{"compound": "orthorhombic YMo2N5", "space_group": "Pmmn", "method": "r²SCAN", "crystallographic density Dx [g cm⁻³]": 5.37, "ΔE vs. competing phases [meV per atom]": 86, "cohesive energy (E_coh) [eV/atom]": 5.69, "density of states at the Fermi level [per eV per atom]": 0.01}
{"compound": "monoclinic CuCoB2O5", "space_group": "P21/c", "method": "r2SCAN+U", "crystallographic density Dx [g cm⁻³]": 4.19, "ΔE vs. competing phases [meV per atom]": 78}